First-principles data

Calculations on Mn on the Ga site adjacent to a missing Ga atom in wurtzite GaN [P6₃mc] (ground-state configuration in each charge state) with DD-r2SCAN (remark: the spin is unsure; not checked against measurements) yield a relaxation volume in charge state -1 with the Fermi level at the valence band maximum of 2.6 Å³, a relaxation volume ΔV_rel of the -1 charge state, Fermi energy at the conduction band edge of -3.4 Å³, a dΔE_f/dε for (001) in-plane biaxial strain (positive in tension), q = -1, εF = 0 at the VBM of -112 meV/%, a strain derivative of the defect formation energy for uniaxial stress along [100] (tensile strain positive), charge state -1, EF at the VBM, minimum over defect orientations of -66 meV/% and a formation energy change per unit tensile strain under [100] uniaxial stress, highest value over orientations, q = -1, EF at the valence band maximum of -23 meV/%.
With HSE06, we obtain for F on the O site adjacent to In on the Hf site in m-HfO₂ (ground-state configuration in each charge state) (remark: not checked against measurements) a relaxation volume of the defect with charge 0 of 3.0 Å³, a biaxial strain coefficient of the formation energy, (001) plane, tensile strain positive, charge state q = 0 of -47 meV/% and a ∂E_form/∂ε for [100] uniaxial loading with free lateral relaxation, tensile strain positive, charge 0 of -23 meV/%.
Calculations on Au on Si's site next to interstitial Fe in diamond cubic Si [Fd-3m] (in its lowest form at each charge) with r2SCAN (remark: the spin is unsure) yield a relaxation volume in charge state -1 with the Fermi level at the valence band maximum of 6.4 Å³, a relaxation volume ΔV_rel of the -1 charge state, Fermi energy at the conduction band edge of 9.3 Å³, a lower bound over defect orientations of the formation energy change per unit tensile biaxial strain in the (001) plane, charge -1, Fermi level at VBM of -55 meV/%, a (dE_f/dε_∥)_max over orientations, (001) biaxial strain, tension positive, q = -1, EF = E_VBM of -39 meV/%, a strain derivative of the defect formation energy for uniaxial stress along [110] (tensile strain positive), charge state -1, EF at the VBM, minimum over defect orientations of -35 meV/% and a formation energy change per unit tensile strain under [110] uniaxial stress, highest value over orientations, q = -1, EF at the valence band maximum of -2 meV/%.